DFT results

According to r2SCAN ΔSCF, an In atom (with a share of the trapped electrons; neighbours O at 2.16, 2.26, 2.28, 2.34 and 2.65 Å; nearest metal Ga at 2.59 Å; 4.85 Å from the defect) at interstitial H (charge -1; as a hydroxyl; nearest metals Zn at 2.3 Å, Ga at 2.5 Å, Ga at 2.5 Å, Zn at 2.6 Å and Zn at 2.8 Å) in a-InGaZnO (In:Ga:Zn = 2:1:2) (remark: not checked against measurements; a learned potential made the glass; metals trap two of the electrons, and in HSE06 such forms are almost never as stable as charge +1; without the cell's charged background, about 0.2 eV higher per unit of positive charge) has a core-level In 3d binding-energy shift (relative to its element's mean in the defect-free film) of -0.14 eV. According to rev-vdW-DF2, the elementary step AlHCl* → AlH* + Cl* at the Al/Sc-terminated (111) surface of Al$_3$Sc (remark: this method missed its lab check) has an activation barrier from the adsorbed reactant of 0.30 eV. At the DFT-PBEsol level, polar orthorhombic (Pca21) HfO2 with Sc on 6.25% of the cation sites and compensating vacancies on 1.56% of the O sites ((001) film at +3% biaxial strain, one quasi-random Hf30Sc2O63 cell, single domain, axis 1 the long one and 3 along the polarization as counted from fluorite) (remark: not checked against measurements) shows an elastic constant C11 of 154 GPa, an elastic constant C22 of 330 GPa, an elastic constant C33 of 327 GPa, an elastic constant C23 of 94 GPa, an elastic constant C13 of 42 GPa and an elastic constant C12 of 28 GPa. At the DFT (r2SCAN) level, a substitutional C atom paired with a substitutional Zn atom (CSi–ZnSi) in diamond cubic Si (charge -1, Cs but nearly C3v symmetry, local vibrational mode: the highest of 3) shows an isotope shift of the harmonic wavenumber (¹³C in place of ¹²C at the defect's C) of -21.1 cm-1 and an isotope shift of the harmonic wavenumber (³⁰Si in place of ²⁸Si at a Si 1.94 Å from the defect's C) of -2.5 cm-1. At the rev-vdW-DF2//r2SCAN+rVV10 level, the reaction [C3H7O]* + MoO2Cl2 → Cl* + [C3H7O]MoO2Cl at a full inhibitor layer of isopropanol (bound by iPrOH + OH* → C3H7O* + H2O; 3.6 per nm²), less one molecule per cell, on amorphous Al$_2$O$_3$ with 7.2 OH/nm² (slab cell with a surface area of 1.11 nm²) (remark: not checked against measurements; an unconfirmed saddle; one patch of a glass that a learned potential made; the slab has a lower form) shows a transition-state energy (relative to the separated reactants) of -0.26 eV and an activation barrier (from the adsorbed state) of 0.76 eV. According to HISS, Br at the O position (BrO) in baddeleyite-type HfO$_2$ (oxygen site having 3 hafnium neighbours, mean distance 2.08 Å, excess of spin-up over spin-down worth 0 μB at charge +5 and 1 μB at charge +4) (remark: it has rearranged away from the named sites; one charge is never the lowest (negative U); an unsure charge correction) has a mass-weighted displacement ΔQ between the charge states (+5/+4) of 3.45 amu^½ Å and a largest displacement of an atom between the charge states (+5/+4) of 0.51 Å. According to harmonic transition-state theory on r2SCAN+rVV10//rev-vdW-DF2, the reaction AlH(acac)* → AlH* + acac* on Al-terminated RuAl(100) (acac: acetylacetonate) (remark: the same calculation in rev-vdW-DF2 missed its lab check on barriers; an earlier saddle may be higher; the saddle is mainly another motion than the bond's breaking) has a log10 of the forward rate constant in s⁻¹ (200 °C) of -4.5, a log10 of the forward rate constant in s⁻¹ (300 °C) of -1.1, a log10 of the forward rate constant in s⁻¹ (400 °C) of 1.2 and a log10 of the backward rate constant in s⁻¹ (300 °C, per site at unit coverages) of 12.8. At the r2SCAN+rVV10 level, the reaction O-Zr(NMe2)3* + H2O → O-Zr(NMe2)2(OH)* + HNMe2 (co-reactant's ligand exchange; following O-H* + Zr(NMe2)4 → O-Zr(NMe2)3* + HNMe2; the grafted Zr is bonded to one O and one OH of the surface) on α-cristobalite SiO$_2$(101) with 4.9 Q3 silanols (single Si-OH) per nm² (lateral cell area of 1.63 nm²) (remark: other bonds change too; the starting surface has a lower form) shows a Bader charge of the reacting Zr atom at the transition state of 2.53 e and a Bader charge of the reacting N atom at the transition state of -1.25 e.